DFT results

According to PBEsol, MnTi₂Ca₂O₈ (C2/m) has a minimum nearest-neighbour distance of 1.890 Å.
According to PBE, MoW₂Si₄Ge₂ (C2) has a minimum nearest-neighbour distance of 2.565 Å.
At the PBEsol level, Mo2CoS4 (C2/m) shows a minimum nearest-neighbour distance of 2.267 Å.
At the PBEsol level, ordered Sc₀.₅In₀.₅N (C2/m) shows a minimum nearest-neighbour distance of 2.229 Å.